At the DFT-r2SCAN level, Zr₃Cu₃SiGe₂ (space group P-62m, No. 189) shows a mass density of 7.369 g cm⁻³, a mean nearest-neighbour (NN) spacing of 2.573 Å, a lattice parameter a of 6.526 Å, a lattice parameter c of 3.896 Å and an average of the 15 shortest interatomic distances from the Zr site of 3.040 Å.